DFT results

When C in an interstitial position in cubic AsGa (charge 0, spin 1, about Cs symmetry, nucleus: As with 4 Ga at 2.42 to 2.46 Å, 4.91 Å from the atom with the most spin, mean of 2 alike) is calculated with r²SCAN on HSE06 geometries (remark: the isotropic part lacks core polarization; in a test radical the isotropic part was over 25% off the all-electron value), the ⁷⁵As isotropic hyperfine coupling constant a_iso is 33.0 MHz and the b(⁷⁵As) (anisotropic hf term, A∥ = a + 2b) is 4.64 MHz. We ran r²SCAN+rVV10 on wurtzite-structure AlN containing 25 at.% magnesium and 12.5 at.% tantalum relative to total cations (stress-free, one quasi-random Al30Mg12Ta6N48 cell) and found that its mean in-plane Born effective charge of N (plane normal to c) is -2.57 e and its average Born effective charge of N, ∥ c is -2.77 e. When the reaction Al-O + H2 → Al-H + H-O of one molecule with one Al-O bond in glassy Al2O3 (at one 1.83 Å bond picked for a low transition state and for a low product, with the attacked Al bonded to 5 O, and the leaving O to 3 Al at angles of 118° and 148° to the bond) is calculated with r²SCAN+rVV10 (remark: a learned potential made the glass; other bonds change too; includes a lasting rearrangement of the glass), the ZPE correction to the energy of the unreacted molecule next to the bond (relative to the free gas and bare glass) is 0.16 eV, the zero-point vibrational energy (ZPVE) correction to the saddle-point energy relative to the free molecule and the gas-free glass is 0.15 eV and the ZPE correction to ΔE_rxn (relative to the separated gas molecule and glass) is 0.24 eV. When BH3/(2×2)-O/Ir(111) with a quarter monolayer of fcc-site O (coverage 0.98 per nm², intact) is calculated with r²SCAN+rVV10 (remark: at best metastable, as a reacted form is lower in r2SCAN+rVV10), the d_min(B_ads-Ir_surf) is 2.06 angstrom, the d_min(H_ads-Ir_surf) is 1.68 angstrom and the largest Δd(B-H) on adsorption is 0.185 angstrom. We ran r²SCAN+rVV10 on a short-circuited capacitor of tetragonal P4mm PbTiO3(001) with Ir-terminated IrAl(001) electrodes (17 cation planes thick, ending in TiO2, CsCl-type IrAl strained to fit the film, abrupt single-domain model) (remark: not checked against measurements; the electrode is strained by up to 8.3%) and found that its out-of-plane lattice strain in the center of the film relative to bulk under the same in-plane strain is -1.6 %. We ran DFT (r2SCAN) on face-centered cubic Li (remark: not checked against measurements) and found that its squared Drude plasma energy is 47.5 eV². When the gas-phase reaction Hf(MeCp)2(CH3)2 + B(OH)(OSiH3)2 → Hf(OB(OSiH3)2)(MeCp)(CH3)2 + MeCpH (second reactant: a molecular model of boron's hydroxyl; surface modeled: silica; MeCpH: 1-methylcyclopentadiene) is calculated with r²SCAN-D4//ωB97X-D3(BJ) (remark: not checked against measurements), the reaction enthalpy ΔH_r (298 K) is -3.0 kJ mol⁻¹. When gaseous GeMe(OH)3 (name: trihydroxy(methyl)germane) is calculated with B2GP-PLYP-D3(BJ)//ωB97X-D3(BJ) (remark: not checked against measurements), the ionisation energy (vertical) is 10.94 eV and the adiabatic ionization energy is 10.15 eV. When the decomposition step of surface-bound cyclic C(CCHO)CCHCHCH to cyclic C(CCO)CCHCHCH plus adsorbed H on Rh(211) is calculated with harmonic transition-state theory on r²SCAN+rVV10//rev-vdW-DF2 (remark: the same calculation in rev-vdW-DF2 missed its lab check on barriers; the slab's lower magnetic state isn't used), the 200 °C forward rate constant, log10(k/s⁻¹) is 7.3, the 300 °C forward rate constant, log10(k/s⁻¹) is 8.4, the 400 °C forward rate constant, log10(k/s⁻¹) is 9.2 and the log10 of the reverse rate constant in s⁻¹ at 300 °C, per site at unit coverages is 5.9. We ran DFT (PBEsol) on the surface step with line direction [1-11] on the (110) plane of Mo (Im-3m, cubic) (unreconstructed, one layer high, from the vicinal (5 4 -1) surface with terraces 11.5 Å wide, mean over the Mo atoms with 10 neighbours within 3.25 Å) and found that its atomic shift from the bulk-truncated position perpendicular to the vicinal plane (positive toward the vacuum) is -0.09 angstrom, its mean signed deviation of bond lengths from their bulk values is -1.4 % and its ε_d − E_F (occupied states only) is -2.35 eV. We ran r²SCAN+rVV10 on the etch step (*Si)SiF3 + F2(g) → *SiF + SiF4(g) (F2 breaking the last Si-Si back bond; once the site has reacted with 2 HF) on Si(111), with one H on each top Si atom (1.15 nm² cell) and found that its d_Si-F (new bond, product) is 1.63 angstrom. When a surface Si atom (bonded to 3 N, and to Cl of the adsorbate; 0.3 Å below the adsorbate-free surface's top heavy atom) beside intact adsorbed AlMe2Cl on adsorbate-free β-Si3N4(0001) (coverage 0.67 per nm²) is calculated with r²SCAN+rVV10 (remark: the surface is metastable, as it has a lower form; at best metastable, as a reacted form is lower), the shortest Si–N bond is 1.68 angstrom, the longest Si-N bond distance is 1.76 angstrom and the silicon–chlorine bond distance to the adsorbate is 2.19 angstrom. When the gas-phase reaction VBr4 + NH3 → VBr3(NH2) + HBr is calculated with transition-state theory on PBE0-D3(BJ)//ωB97M-V (remark: not checked against measurements; the barrier from the reactants' complex may be much higher), the lg(k′/s⁻¹) at 200 °C and 100 Pa coreactant partial pressure, pseudo-first-order is -3.4, the lg(k′/s⁻¹) at 300 °C and 100 Pa coreactant partial pressure, pseudo-first-order is -2.3 and the lg(k′/s⁻¹) at 400 °C and 100 Pa coreactant partial pressure, pseudo-first-order is -1.5. We ran scalar-relativistic r²SCAN on an isolated system of one neutral tellurium atom and one neutral lutetium atom (lowest electronic state found) and found that its energy difference ΔE between the second-lowest and lowest electronic configurations found at a separation of 1.3 Å is 0.07 eV, its energy difference ΔE between the second-lowest and lowest electronic configurations found at a separation of 1.4 Å is 0.58 eV, its energy difference ΔE between the second-lowest and lowest electronic configurations found at a separation of 1.5 Å is 0.73 eV, its energy difference ΔE between the second-lowest and lowest electronic configurations found at a separation of 1.6 Å is 0.04 eV and its energy difference ΔE between the second-lowest and lowest electronic configurations found at a separation of 1.8 Å is 0.96 eV. We ran rev-vdW-DF2 on Al5Rh2 (P63/mmc, hexagonal) and found that its mean atomic volume is 15.3 Å3/atom. When an O atom (neighbours Ga at 1.85 Å (which has 4 O), In at 2.06 Å (4 O), In at 2.10 Å (4 O); 2.82 Å from the defect) at an O vacancy holding one H (charge -1; as H on metal; the missing O was bonded to 1 In and 2 Zn; nearest metals In at 1.7 Å, Zn at 1.8 Å, Zn at 1.9 Å, Zn at 2.5 Å and Zn at 3.2 Å) in low-density amorphous InGaZnO4 (5.24 g/cm³) is calculated with DFT (r2SCAN) (remark: such values missed their lab check; a learned potential made the glass; metals trap two of the electrons, and in HSE06 such forms are almost never as stable as charge +1), the ¹⁷O quadrupole coupling constant (C_Q) is 4.35 MHz and the η_Q is 0.22. We ran HSE06 on r²SCAN geometries on an O atom (bonded to 2 In and 1 Ga; to 3 In and 1 Ga without the defect; 3.90 Å from the defect) at interstitial H (charge -1; as H on metal; nearest metals In at 1.7 Å, Zn at 2.3 Å, Ga at 3.0 Å, In at 3.4 Å and In at 3.4 Å) in a-InGaZnO (In:Ga:Zn = 2:1:1) (remark: such values missed their lab check; a learned potential made the glass; usually not the lowest form at this charge) and found that its ¹⁷O quadrupole coupling constant (C_Q) is -2.70 MHz. When the first intermediate in the aqueous cleavage of the Si-N bond of SiF3-NHSiH3 (a cluster model of silicon nitride) by water (3 further explicit waters, in pure water, associative path; at this point: adduct) is calculated with B3LYP-D4/C-PCM, the length of the Si–N bond to the leaving group is 1.711 angstrom, the length of the new Si-O bond is 1.732 angstrom and the angle between the newly bound group and the leaving group at the reaction center is 124 °. We ran transition-state theory on rev-vdW-DF2//r²SCAN+rVV10 on the reaction Si-H* + SiMe3(NMe2) → Si-SiMe3* + HNMe2 (SiMe3(NMe2) = (dimethylamino)trimethylsilane) on alpha-cristobalite SiO2(101) with 4.9 surface Si-H sites/nm² (1.63 nm² cell, gas at 10 Pa) (remark: this method missed its lab check on sticking probabilities; with estimated vibrations) and found that its log10(k/s⁻¹) from the adsorbed state at 250 °C is -7.5. When the reaction SiBrI* → SiBr* + I* on Si-terminated Mo3Si(110) is calculated with r²SCAN+rVV10//rev-vdW-DF2 (remark: not checked against measurements), the ΔE_rxn (species adsorbed separately) is -0.20 eV. When N on O's site next to interstitial H in monoclinic HfO2 (P21/c) (charge +2, on the O site with 3 Hf at 2.04 to 2.14 Å, atom: O with 1 N at 1.49 Å and 3 Hf at 2.21 to 2.26 Å, 1.5 Å from the defect) is calculated with DFT (r2SCAN), the ground-state partial charge on oxygen from Bader analysis is -0.91 e and the change in O Bader charge relative to the perfect crystal is 0.38 e. When HgY (Pm-3m, cubic) is calculated with RPBE + Boltzmann transport with electron-phonon scattering (remark: the same calculation in r2SCAN missed its lab check on Hall coefficients for a constant mean free path; the functionals disagree on the Hall coefficient's sign), the ordinary low-field Hall coefficient R_H at 295 K (negative for electrons) is 0.403 ×10⁻¹⁰ m³/C and the lattice-scattering-limited Hall mobility at 295 K is 1.2 cm2/V·s. When the gas-phase reaction Zr(CH3O)(MeCp)2(CH3) → Zr(HCHO)(MeCp)2 + CH4 is calculated with ωB97M-V//PBE0-D3(BJ) (remark: not checked against measurements), the heat of reaction, ΔH, at 298 K is 86.1 kJ mol⁻¹. When Cu in an interstitial position in tetragonal O2Zr is calculated with hybrid DFT (HSE06) (remark: a further charge may be stable; a lower state may be missing; this method missed its lab check), the most positive stable charge state is 3 e and the lowest stable defect charge state is -1 e.